With r2SCAN+U, we obtain for CuVO4 (copper vanadium oxide) in P-1, triclinic a surface oxygen vacancy formation energy of -0.06 eV.

Calculations on the (210) surface of CoB in Pnma with RPBE yield a DFT-RPBE adsorption energy E_ads of N of -0.06 eV.

Calculations on a neutral v_O center in Mo1 O7 Si2 in Cc, monoclinic (O-rich) with r2SCAN+U yield a formation enthalpy of 2.80 eV.

With HSE06, we obtain for Ti3V2O9 (titanium vanadium oxide) in C2/c, monoclinic a calculated Eg of 2.35 eV.

With r2SCAN+rVV10, we obtain for Cs2Li5Bi2 intermetallic in P-3m1, trigonal a magnetization M of 0.00 μB per atom.

Calculations on the (0001) facet of Ni4CoTe8 (nickel cobalt telluride) in P-3m1, trigonal (no spin) with r²SCAN yield a surface energy per unit area of 0.33 J/m².

With r2SCAN+rVV10, we obtain for MgTe (magnesium telluride) in P-3m1, trigonal (element: Te) a surface tellurium vacancy formation energy of 3.70 eV.

Calculations on SrCa2GeI2 in C2 with r2SCAN+rVV10 yield a density of 3.98 g/cm3, a formation energy with respect to competing phases of 27 meV atom⁻¹ and a cohesive energy of 3.53 eV atom⁻¹.

With r²SCAN, we obtain for VFe2Zn intermetallic in Fm-3m, cubic a density of 7.47 g/cm3, a formation energy with respect to competing phases of 146 meV atom⁻¹, a cohesive energy of 3.83 eV atom⁻¹ and a DOS at the Fermi level of 1.25 per eV per atom.

With r²SCAN, we obtain for Li5 N18 Si4 W7 in P3m1, trigonal a calculated Eg of 0.00 eV.

Calculations on Ge2 O3 in R-3, rhombohedral with HSE06 yield an average volume per atom of 14.9 Å³ per atom.

Calculations on Ac2 Ba1 Ge1 Se2 in P63/mmc, hexagonal with r2SCAN+rVV10 yield a density of 6.58 g/cm3 and a cohesive energy of 5.00 eV atom⁻¹.

With PBEsol, we obtain for Nb2CuZn2Al in C2/m a magnetization M of 0.00 μB per atom.

With r²SCAN, we obtain for YCoSi2 in Cmcm a modulus of rigidity (G) of 65 GPa and a Young's modulus E of 167 GPa.

Calculations on Tl2Cr3O12 (thallium chromium oxide) in P21/c, monoclinic with r2SCAN+U yield a density of 4.56 g/cm3 and a formation energy with respect to competing phases of 19 meV atom⁻¹.

Calculations on the (21-30) facet of TiTaMo intermetallic in P3m1, trigonal with r²SCAN yield a surface energy per unit area of 2.64 J/m².